Computed values

triclinic Sb2S3 (P-1, #2), Si incorporated on the Sb sublattice (SiSb) (site 3 of 4), 1 out of 16
functional: HISS
calculated widest gap near the Fermi level: 2.188 eV
calculated gap between filled and empty levels: 2.188 eV
net spin moment of the cell: 1 μB
largest spin moment on one atom: 0.264 μB
lab value: undoped Sb2S3 (orthorhombic, Pnma): band gap = 1.72 eV (298 K, direct)

cubic Mo2NbTi (F-43m, #216), neutral Nb-on-Ti antisite defect (NbTi), 32-atom simulation cell
functional: HSE
density of states within about 0.4 eV of the Fermi level: 0.856 states/eV per atom

tetragonal Ti2Zr3N5 (I4/mmm, #139)
functional: LDA
calculated band gap: 0.0 eV

rhombohedral Zn3Cd2Se5 (R3m, #160)
functional: HSE12
calculated widest gap near the Fermi level: 2.054 eV
calculated gap between filled and empty levels: 2.054 eV

orthorhombic Sc3Te4 (Pbam, #55), Br incorporated on the Te sublattice (BrTe) (4-fold site), 1 out of 16
functional: LDA
remark: doubtful: it includes the strain energy of another functional's geometry
substitution energy: -0.7 eV

C40 CrSi2, Cd incorporated on the Si sublattice (CdSi), 1 out of 18
functional: r²SCAN
substitution energy: 3.1 eV

tetragonal Al2Ta3 (P4/mbm, #127)
functional: HSE
calculated band gap: 0.0 eV

Sc4Pt2AgZn (R-3m), (11-20) surface, 4.7 Å film
functional: r²SCAN
work function: 3.6 eV

monoclinic Au6PdMg2 (C2/m, #12), (010) slab, slab thickness = 3.9 Å
functional: GGA-PBEsol
work function: 4.7 eV

tetragonal SnAu8 (I4/mmm, #139), (001) slab, slab thickness = 4.1 Å
functional: HSE12
work function: 5.0 eV

La3Cu (Imm2), (100) surface, 9.0 Å film
functional: HSE
density of states within about 0.2 eV of the Fermi level: 0.883 states/eV per atom

hexagonal MnZr2Hf6 (P-62m, #189), Ta incorporated on the Zr sublattice (TaZr), 1 out of 6
functional: HSEsol
density of states within about 0.4 eV of the Fermi level: 0.879 states/eV per atom

cubic SnCaF6 (Fm-3m, #225)
functional: GGA-PBEsol
calculated widest gap near the Fermi level: 5.564 eV
calculated gap between filled and empty levels: 5.564 eV

monoclinic InLuTe2 (Cm, #8)
functional: GGA-PBEsol
remark: doubtful: it relaxed to a cell whose proportions differ from the given one's by over 8%
calculated band gap: 0.0 eV

trigonal PtHfSe2Te2 (P-3m1, #164)
functional: r2SCAN+rVV10
density of states within about 0.4 eV of the Fermi level: 0.169 states/eV per atom

monoclinic AgMo5 (P2/m, #10), (100) slab, slab thickness = 10.7 Å
functional: HSE
work function: 3.8 eV